a-InGaZnO4 (cooling rate 3 K/ps), Ga atom (bonded to 4 O; 3.33 Å from the defect) at interstitial H (charge -1; as H on metal; nearest metals Zn at 1.7 Å, In at 1.8 Å, In at 2.8 Å, Ga at 3.3 Å and Zn at 3.5 Å) by r2SCAN (remark: not checked against measurements; a learned potential made the glass; usually not the lowest form at this charge; without the cell's charged background, about 0.2 eV higher per unit of positive charge; with the core hole its sign may differ) → initial-state Ga 1s core-level binding energy shift relative to the Ga average in the defect-free film -0.20 eV, initial-state Ga 1s core-level shift (CLS) from the same atom's binding energy in the pristine structure 0.08 eV
amorphous InGaO_x (In/Ga = 1/1), Ga atom (neighbours O at 1.87, 1.87 and 1.89 Å; H at 1.56 Å; nearest metal Ga at 3.18 Å; 1.56 Å from the defect) at interstitial H (charge -1; as H on metal; nearest metals Ga at 1.6 Å, Ga at 2.5 Å, Ga at 2.5 Å, In at 2.9 Å and Ga at 3.2 Å) by r2SCAN (remark: not checked against measurements; a learned potential made the glass; usually not the lowest form at this charge; without the cell's charged background, about 0.2 eV higher per unit of positive charge; with the core hole its sign may differ) → initial-state Ga 1s core-level binding energy shift relative to the Ga average in the defect-free film -0.07 eV, initial-state Ga 1s core-level shift (CLS) from the same atom's binding energy in the pristine structure -0.15 eV
amorphous oxide with a metal composition of In:Ga:Zn = 4:2:3, Ga atom (neighbours O at 1.81, 1.83, 1.84 and 1.87 Å; nearest metal Zn at 3.08 Å), non-defective cell, melt-quench realization 3 by r2SCAN (remark: not checked against measurements; a learned potential made the glass) → initial-state Ga 1s core-level binding energy shift relative to the Ga average in the defect-free film -0.24 eV
amorphous oxide with a metal composition of In:Ga:Zn = 1:2:1, Ga atom (neighbours O at 1.84, 1.84 and 1.86 Å; H at 1.66 Å; nearest metal In at 3.01 Å; 1.66 Å from the defect) at an O vacancy holding one H (charge +1; as H on metal; the missing O was bonded to 1 In, 1 Ga and 1 Zn; nearest metals Ga at 1.8 Å, In at 2.1 Å, Zn at 2.5 Å, Ga at 2.8 Å and Zn at 3.4 Å) by r2SCAN (remark: not checked against measurements; a learned potential made the glass; without the cell's charged background, about 0.2 eV higher per unit of positive charge; with the core hole its sign may differ) → initial-state Ga 1s core-level binding energy shift relative to the Ga average in the defect-free film 0.30 eV, initial-state Ga 1s core-level shift (CLS) from the same atom's binding energy in the pristine structure 0.63 eV
a-Ga2O3, Ga atom (bonded to 4 O; 3.01 Å from the defect) at an O vacancy holding one H (charge +1; as H on metal; the missing O was bonded to 3 Ga; nearest metals Ga at 1.7 Å, Ga at 1.8 Å, Ga at 2.4 Å, Ga at 3.0 Å and Ga at 3.1 Å) by r2SCAN (remark: not checked against measurements; a learned potential made the glass; includes a lasting rearrangement of the glass; without the cell's charged background, about 0.2 eV higher per unit of positive charge; with the core hole its sign may differ) → initial-state Ga 1s core-level binding energy shift relative to the Ga average in the defect-free film -0.04 eV, initial-state Ga 1s core-level shift (CLS) from the same atom's binding energy in the pristine structure 0.07 eV
amorphous oxide with a metal composition of In:Ga:Zn = 1:3:2, Ga atom (neighbours O at 1.86, 1.89, 1.95 and 2.11 Å; H at 1.70 Å; nearest metal Zn at 2.87 Å; 1.7 Å from the defect) at an O vacancy holding one H (charge -1; as H on metal; the missing O was bonded to 3 Ga and 1 Zn; nearest metals Ga at 2.0 Å, Ga at 2.2 Å, Ga at 2.4 Å, Zn at 2.4 Å and Ga at 3.0 Å) by r2SCAN (remark: not checked against measurements; a learned potential made the glass; it may ionize in a larger cell; metals trap two of the electrons, and in HSE06 such forms are almost never as stable as charge +1; includes a lasting rearrangement of the glass; without the cell's charged background, about 0.2 eV higher per unit of positive charge; with the core hole its sign may differ) → initial-state Ga 1s core-level binding energy shift relative to the Ga average in the defect-free film 0.20 eV, initial-state Ga 1s core-level shift (CLS) from the same atom's binding energy in the pristine structure 0.14 eV
amorphous InGaO_x (In/Ga = 1/5), Ga atom (bonded to 5 O; 3.37 Å from the defect) at interstitial H (charge -1; as a hydroxyl; nearest metals Ga at 2.6 Å, Ga at 2.6 Å, In at 2.8 Å, Ga at 3.1 Å and Ga at 3.1 Å) by r2SCAN (remark: not checked against measurements; a learned potential made the glass; metals trap two of the electrons, and in HSE06 such forms are almost never as stable as charge +1; without the cell's charged background, about 0.2 eV higher per unit of positive charge; with the core hole its sign may differ) → initial-state Ga 1s core-level binding energy shift relative to the Ga average in the defect-free film 0.01 eV, initial-state Ga 1s core-level shift (CLS) from the same atom's binding energy in the pristine structure 0.07 eV
amorphous oxide with a metal composition of In:Ga:Zn = 1:3:6, Ga atom (neighbours O at 1.82, 1.89 and 1.90 Å; H at 1.55 Å; nearest metal Zn at 2.90 Å; 1.55 Å from the defect) at an O vacancy holding one H (charge +1; as H on metal; the missing O was bonded to 2 Ga and 1 Zn; nearest metals Ga at 1.8 Å, Zn at 2.3 Å, Ga at 2.3 Å, Zn at 3.1 Å and Ga at 3.1 Å) by r2SCAN (remark: not checked against measurements; a learned potential made the glass; without the cell's charged background, about 0.2 eV higher per unit of positive charge; with the core hole its sign may differ) → initial-state Ga 1s core-level binding energy shift relative to the Ga average in the defect-free film 0.01 eV, initial-state Ga 1s core-level shift (CLS) from the same atom's binding energy in the pristine structure 0.02 eV